At the r2SCAN+rVV10 level, MnNiIrPt (space group Pmmm) (on the lattice of VNiIrPt) shows a DOS near EF (about ±0.2 eV) of 0.876 states/eV per atom, an avg. Fermi velocity vF of 3.413 10⁵ m/s, a spin polarization around the Fermi energy of 37.32 % and a largest on-site spin moment of 3.563 μ_B.

According to rev-vdW-DF2, La1 Sc2 Zn1 (space group P4mm) has a DOS near EF (about ±0.2 eV) of 1.376 states/eV per atom and an avg. Fermi velocity vF of 2.093 10⁵ m/s.

According to HSE, Ru1 Ta1 (space group Pnma) has a DOS near EF (about ±0.2 eV) of 0.659 states/eV per atom.

According to DFT-LDA, Cu2 La1 Ni3 (space group P6/mmm) has a DOS near EF (about ±0.2 eV) of 0.573 states/eV per atom.

At the HSE level, Ca1 S2 Y1 (space group P4/mmm) shows a DOS near EF (about ±0.2 eV) of 0.222 states/eV per atom and an avg. Fermi velocity vF of 10.29 10⁵ m/s.

At the HSE level, SrMg2InGe (space group I4mm) shows a DOS near EF (about ±0.2 eV) of 0.232 states/eV per atom.

According to DFT-LDA, Cu2La2Sb2N (space group I4/mmm) has a DOS near EF (about ±0.2 eV) of 0.612 states/eV per atom.

At the revTPSS level, ScRhPt2 (space group P4/mmm) (+2% uniaxial strain along [100], other dimensions held) shows a DOS near EF (about ±0.2 eV) of 0.831 states/eV per atom, an avg. Fermi velocity vF of 4.246 10⁵ m/s, a strain energy per atom of 5.560 meV atom⁻¹ and a σ (uniaxial, tension positive) of 6.291 GPa.